First-principles data

Calculations on cyclo[C(CH(CH3)2)CHCC(CH3)(O)CHCH](ads) → cyclo[C(CH(CH2)(CH3))CHCC(CH3)(O)CHCH](ads) + H(ads) on Ru(10-15) with harmonic transition-state theory on optB88-vdW//rev-vdW-DF2 (remark: the same calculation in rev-vdW-DF2 missed its lab check on barriers) yield a 200 °C forward rate constant, log10(k/s⁻¹) of 9.6, a 300 °C forward rate constant, log10(k/s⁻¹) of 10.2, a 400 °C forward rate constant, log10(k/s⁻¹) of 10.6 and a base-10 logarithm of the per-site reverse rate constant in s⁻¹ at 300 °C and unit coverages of 6.1.
Calculations on CHCHCCCHO* → CCCHO* + C2H2* on Mo(321) with harmonic transition-state theory on optB88-vdW//rev-vdW-DF2 (remark: the same calculation in rev-vdW-DF2 missed its lab check on barriers) yield a 200 °C forward rate constant, log10(k/s⁻¹) of 6.8, a 300 °C forward rate constant, log10(k/s⁻¹) of 7.9, a 400 °C forward rate constant, log10(k/s⁻¹) of 8.7 and a base-10 logarithm of the per-site reverse rate constant in s⁻¹ at 300 °C and unit coverages of 1.3.